Simulation summary

Formula; Space group; Case; Theory; Remark; Result
TiSnTe4; P3m1; +1.5% equibiaxial strain in (0001); r²SCAN+rVV10; -; "cell parameter a 4.032 Å; length of lattice vector c 13.12 Å; ρ 6.083 g/cm^3; mean nearest-neighbor separation 2.870 Å; shortest Te nearest-neighbour distance 2.813 Å; longest center-to-vertex distance in the Te coordination polyhedron 2.930 Å"
Ni4TeS3; Pm; on the lattice of Be4TeS3; r²SCAN+rVV10; -; lowest optical phonon frequency at Γ (imaginary shown as negative) 73.63 cm-1
ordered Ti0.5Zr0.5Cu; P4mm; -; r²SCAN+SOC; -; "N(E) within ~0.2 eV of E_F 0.614 states/eV per atom; average band velocity magnitude at E_F 4.108 10⁵ m/s"
Sr4PBiO; I4mm; -; PET-MAD-S 1.6 (machine-learned potential); -; "lowest optical phonon frequency at Γ (imaginary shown as negative) 60.06 cm-1; directionally averaged lattice thermal conductivity κ_L at 300 K 1.571 W/(m K); lattice contribution to the thermal conductivity normal to the c axis at 300 K 1.757 W/(m K); c-axis lattice thermal conductivity at 300 K 1.200 W/(m K); orientation-averaged phonon thermal conductivity at 300 K for isotopically pure material 1.574 W/(m K)"
Au2SiBi2; P21/m; -; r2SCAN meta-GGA; -; "N(E) within ~0.4 eV of E_F 0.367 states/eV per atom; Hill shear modulus 13.08 GPa; E_Hill 36.36 GPa; highest zone-center phonon frequency of the computed cell 328.0 cm-1; VRH Poisson's ratio 0.390; polycrystalline longitudinal sound velocity 2.554 km s⁻¹"
ordered PbCdS1.5Se0.5; R-3m; -; DD-RSH-CAM+SOC; -; calculated E_g (direct) 1.048 eV
LaPdSi; P-6m2; -; PET-MAD-S 1.6 (machine-learned potential); -; V/N 22.3 Å³/atom
ordered TaTiGe0.5Si0.5; P4mm; at the lattice parameters of Ta2V2GeSi; DFT (PBEsol); -; c-axis resistivity scaling figure of merit (ρ_0λ) 23.80 10⁻¹⁶ Ω m²
InBiS3; Pnma; -; DFT (PBEsol); -; compression modulus 41 GPa
InAlO3; R3m; +1.5% uniaxial strain along [11-20]; DFT (PBEsol); -; calculated E_g (direct) 2.346 eV
alpha-nickel monosulfide; -; -; DFT-LDA; doubtful; average band velocity magnitude at E_F 3.625 10⁵ m/s
hexagonal divanadium nitride; -; -; PET-OMat-S (machine-learned potential); without LO-TO splitting; highest phonon wavenumber at q = 0 (without LO–TO splitting) 680 cm-1